Calculated properties

crystal; symmetry; system; theory; remark; result
Ge1 Ir1 Mg1; P4/nmm; (100) surface, thickness t = 10.2 Å; TM; -; E_vac − EF 4.31 eV
Be1 Cd4 S1 Se4; I4̄; -; HSE06; doubtful: it includes the strain energy of another functional's geometry; mixing energy relative to BeCd₄Se₅ and BeCd₄S₅ in the I4̄ structure 3.845 meV per atom
Sc4NS; C2/m; (010) surface, 6.7 Å film; r²SCAN; -; near-Fermi-level density of states (DOS, window half-width ≈ 0.2 eV) 0.934 states/eV per atom
Fr1 Li1 Po2 Zn1; I4̄m2; (100) surface, thickness t = 4.6 Å; HSE06; -; calculated electronic band gap 1.97 eV
Ag3 Ni3 Sn2; R3̄m; -; MACE-MPA-0 (machine-learned potential); without LO-TO splitting; ω_max(Γ) 211 cm^-1
Cd1 Hg3 S5 Zn1; Cm; point defect Ag_Hg (site 3 of 3), 1 out of 9; r²SCAN; -; "lattice constant a 7.055 Å; unit cell dimension b 4.074 Å; c lattice constant 17.06 Å; mean dopant-site bond length (CN = 4) 2.500 Å; atomic volume change ΔΩ/Ω0 -1.098 %"
Cu1 Ni1 Zr2; P2₁/m; (010) surface, thickness t = 4.1 Å; r²SCAN; -; surface energy per unit area 1.86 J/m^2
La2 N4 W1; Fddd; (001) surface, thickness t = 16.4 Å; HSE06; -; calculated minimum direct band gap 2.139 eV